Task: estimate the DFT (r2SCAN) result for Cs<sub>3</sub>ReO<sub>4</sub> [Imm2].
Answer: hole mass (harmonic mean over directions) 3.075 m_e

Task: estimate the DFT (r2SCAN) result for In3Ga2AsSb4 [Imm2].
Answer: volume 31 Å³ per atom

Q: What does r2SCAN-L give for InAu<sub>2</sub>Sb [P4/mmm]?
A: The density of states within about 0.2 eV of the Fermi level is 0.406 states/eV per atom and the mean Fermi velocity is 10.34 10⁵ m/s.

Task: estimate the DFT (r2SCAN) result for Ti<sub>3</sub>Ga<sub>4</sub> [Immm] (remark: doubtful: it includes the strain energy of another functional's geometry).
Answer: formation energy -0.4 eV per atom

Q: What does DFT-PBEsol give for In<sub>2</sub>Si<sub>2</sub>S<sub>5</sub>O [Cm]?
A: The theoretical smallest direct gap is 1.236 eV.

Task: estimate the PBEsol+D3(BJ) result for wurtzite gallium(III) arsenide ([0001], [1-100] shear strain component = +5.4%).
Answer: electron effective mass 0.04 electron masses
In experiments on unstrained GaAs (phase not stated), the electron mass is 0.067 m_e (zone centre).

Q: What does DFT (r2SCAN) give for ZrRuSi [P-62m] (+4.5% strain along [11-20], no Poisson relaxation)?
A: The refractive index at 193 nm is 1.968 and the extinction coefficient at 193 nm is 1.912.

Q: What does PET-OMAD-S (machine-learned potential) give for ScAgZn<sub>4</sub> [P6<sub>3</sub>mc]?
A: The bulk modulus is 93 GPa.

Task: estimate the r2SCAN+rVV10 result for RhNi<sub>4</sub>Al<sub>5</sub> [P3m1] (at 2 GPa).
Answer: volume 13 Å³ per atom

Task: estimate the hybrid DFT (HSE06) result for CsInI₃ [R3̄] (ε_biax = +1.5% in the (0001) plane, all other strains zero).
Answer: theoretical band gap 0.0 eV

Task: estimate the PBEsol0 result for MgPb<sub>2</sub>ZnS<sub>4</sub> [I-4] (remark: doubtful: the cell's symmetry or starting geometry may have kept it from a lower structure).
Answer: theoretical band gap 2.3 eV

Task: estimate the DFT-PBEsol result for Ga<sub>2</sub>O<sub>6</sub>BrCl [R3m].
Answer: electron effective mass 0.59 electron masses

Q: What does hybrid DFT (HSE06) give for BeZn<sub>3</sub>Te<sub>4</sub> [I-42m]?
A: The volume is 27 Å³ per atom.

Q: What does HSE03 give for RbSeO2F [P21/m] (-0.8% biaxial strain in the (001) plane)?
A: The theoretical smallest direct gap is 4.919 eV.

Q: What does hybrid DFT (HSE06) give for ZrPt3Se6Te2 [P3m1]?
A: The theoretical band gap is 0.0 eV.

Q: What does DFT (r2SCAN) give for Ru<sub>2</sub>Al<sub>2</sub>Co [R3m] (same cell size and shape as Ru<sub>2</sub>Rh<sub>2</sub>Co)?
A: The magnetic moment is 0.3 μB per atom.

Task: estimate the hybrid DFT (HSE06) result for B<sub>3</sub>AlP<sub>3</sub>As [Pmm2].
Answer: theoretical band gap 0.7 eV

Task: estimate the rev-vdW-DF2 result for HfSn2S6 [P-31m].
Answer: formation energy -0.8 eV per atom

Task: estimate the DFT-PBEsol result for Ni3AgCuGa3 [Pmm2].
Answer: density of states within about 0.2 eV of the Fermi level 0.484 states/eV per atom

Q: What does PET-OMAD-S (machine-learned potential) give for SrCaCr2O8 [I-4m2]?
A: The shear modulus (Hill average) is 24.87 GPa, the Young's modulus (Hill average) is 66.50 GPa, the elastic constant C11 is 125.3 GPa, the elastic constant C12 is 20.23 GPa, the elastic constant C13 is 40.08 GPa and the elastic constant C33 is 175.0 GPa.

Q: What does DFT-PBEsol give for Al7PSb6 [I-4m2] (+1.5% uniaxial strain along [100])?
A: The energy relative to the unstrained cell is 1.519 meV/atom and the uniaxial stress, positive in tension is 1.176 GPa.

Q: What does DFT (r2SCAN) give for HfVO<sub>4</sub> [I4<sub>1</sub>md]?
A: The volume is 11 Å³ per atom.

Q: What does DFT-PBEsol give for Ti<sub>3</sub>Fe [P6<sub>3</sub>/mmc]?
A: The density of states within about 0.2 eV of the Fermi level is 1.342 states/eV per atom.

Task: estimate the hybrid DFT (HSE06) result for Y4Ag2ZnGa [R-3m].
Answer: volume 24 Å³ per atom